Formula; System; Theory; Remark; Result
SiH adsorbed on PtSi(011) with Si termination (axes b < a < c); slab cell with a surface area of 1.58 nm²; rev-vdW-DF2; "the surface itself rearranges; a forced packing, past saturation"; "eΦ at an adsorbate coverage of 12.7 per nm² 4.41 eV; average Bader charge per adsorbate at a coverage of 12.7 nm⁻² 0.15 e"
bare (110) face of molybdenum; inhibitor layer of acetylacetone (enol) (bound by Hacac → C5H7O2* + ½ H2), in-plane cell area 1.54 nm², areal density of 0.7 molecules/nm²; r²SCAN+rVV10; this form may be reached only by further steps; work function 4.31 eV